Crystal; Symmetry; Functional; Result
NdPt4Ge12; Im-3; r2SCAN; "average Bader charge of Nd 1.67 e; average Bader charge of Pt -1.01 e; average Bader charge of Ge 0.20 e"
Y4N2Te2Se; No. 12; r2SCAN; "average Bader charge of Y 1.94 e; average Bader charge of N -1.82 e; average Bader charge of Te -1.35 e; average Bader charge of Se -1.41 e"
Pd5Ir; No. 187; r2SCAN; "average Bader charge of Ir -0.01 e; average Bader charge of Pd 0.00 e"
Al2Zn4MgBa; No. 166; r2SCAN; "average Bader charge of Ba 1.18 e; average Bader charge of Mg 1.57 e; average Bader charge of Zn -0.97 e; average Bader charge of Al 0.56 e"
W3Ti; No. 71; r2SCAN; "average Bader charge of Ti 1.26 e; average Bader charge of W -0.42 e"
Zn4YCa2Si4; No. 71; r2SCAN; "average Bader charge of Ca 1.39 e; average Bader charge of Y 1.66 e; average Bader charge of Zn -0.21 e; average Bader charge of Si -0.90 e"
Sr3TcN3; R-3; r2SCAN; "average Bader charge of Sr 1.36 e; average Bader charge of Tc 1.08 e; average Bader charge of N -1.62 e"
CuCr4O12; C2; r2SCAN+U; "average Bader charge of Cu 1.29 e; average Bader charge of Cr 2.18 e; average Bader charge of O -0.83 e"
InMgRbBr4; No. 11; r2SCAN+rVV10; "average Bader charge of Rb 0.87 e; average Bader charge of Mg 1.68 e; average Bader charge of In 0.73 e; average Bader charge of Br -0.82 e"
SnNb4B3; No. 194; r2SCAN; "average Bader charge of Nb 1.27 e; average Bader charge of Sn -0.60 e; average Bader charge of B -1.50 e"
Ba6PdAg3; P21/c; r2SCAN; "average Bader charge of Ba 1.02 e; average Bader charge of Pd -1.68 e; average Bader charge of Ag -1.47 e"
SnGa2Sr5; No. 140; r2SCAN; "average Bader charge of Sr 1.24 e; average Bader charge of Ga -1.74 e; average Bader charge of Sn -2.71 e"
GaZn4Au3Ba2; No. 115; r2SCAN; "average Bader charge of Ba 1.31 e; average Bader charge of Au -1.01 e; average Bader charge of Zn 0.16 e; average Bader charge of Ga -0.23 e"
C14H20N2O2; No. 4; r2SCAN+rVV10; "average Bader charge of C 0.25 e; average Bader charge of H 0.07 e; average Bader charge of O -1.22 e; average Bader charge of N -1.20 e"
Ni4NbTi5; No. 123; r2SCAN; "average Bader charge of Ti 1.21 e; average Bader charge of Nb -0.65 e; average Bader charge of Ni -1.35 e"
C17H13BF2N2O; No. 2; r2SCAN+rVV10; "average Bader charge of C 0.15 e; average Bader charge of H 0.07 e; average Bader charge of B 2.45 e; average Bader charge of O -1.36 e; average Bader charge of N -1.39 e; average Bader charge of F -0.86 e"
Tl4CrBr7; C2/m; r2SCAN+U+rVV10; "average Bader charge of Tl 0.69 e; average Bader charge of Cr 1.45 e; average Bader charge of Br -0.60 e"
Mg3PtGa3; C2/m; r2SCAN; "average Bader charge of Mg 1.56 e; average Bader charge of Pt -2.12 e; average Bader charge of Ga -0.85 e"
Nb15Ru; Pm-3m; r2SCAN; "average Bader charge of Nb 0.10 e; average Bader charge of Ru -1.45 e"
RhRb4O4; No. 87; r2SCAN; "average Bader charge of Rb 0.82 e; average Bader charge of Rh 1.23 e; average Bader charge of O -1.13 e"
Sr7Ba5; No. 12; r2SCAN; "average Bader charge of Ba 0.27 e; average Bader charge of Sr -0.19 e"
La2PbF8; No. 12; r2SCAN; "average Bader charge of Pb 1.65 e; average Bader charge of La 2.39 e; average Bader charge of F -0.80 e"
BaK2Sb2O7; No. 139; r2SCAN; "average Bader charge of K 0.85 e; average Bader charge of Ba 1.58 e; average Bader charge of Sb 3.03 e; average Bader charge of O -1.33 e"
CoVAs; No. 216; r2SCAN; "average Bader charge of V 1.15 e; average Bader charge of Co -0.46 e; average Bader charge of As -0.68 e"
Cr3SeBr7; No. 156; r2SCAN+U+rVV10; "average Bader charge of Cr 1.42 e; average Bader charge of Se -0.63 e; average Bader charge of Br -0.52 e"
InPdRhHf; No. 216; r2SCAN; "average Bader charge of Hf 1.75 e; average Bader charge of Rh -1.20 e; average Bader charge of Pd -0.94 e; average Bader charge of In 0.39 e"
Ga3Ti7Hf3Sb3; No. 189; r2SCAN; "average Bader charge of Hf 0.92 e; average Bader charge of Ti 1.04 e; average Bader charge of Ga -1.59 e; average Bader charge of Sb -1.76 e"
Rb2CdGeTe4; I-42m; r2SCAN+rVV10; "average Bader charge of Rb 0.78 e; average Bader charge of Cd 0.60 e; average Bader charge of Ge 0.47 e; average Bader charge of Te -0.66 e"
CoLa2P; No. 38; r2SCAN; "average Bader charge of La 1.22 e; average Bader charge of Co -0.84 e; average Bader charge of P -1.61 e"
Ba5SrMg6; Immm; r2SCAN; "average Bader charge of Ba 0.90 e; average Bader charge of Sr 1.14 e; average Bader charge of Mg -0.94 e"
ZnScY2N; No. 123; r2SCAN; "average Bader charge of Y 1.52 e; average Bader charge of Sc 1.36 e; average Bader charge of Zn -2.32 e; average Bader charge of N -2.08 e"
BiLaSe; No. 139; r2SCAN+rVV10; "average Bader charge of La 1.73 e; average Bader charge of Bi -0.45 e; average Bader charge of Se -1.28 e"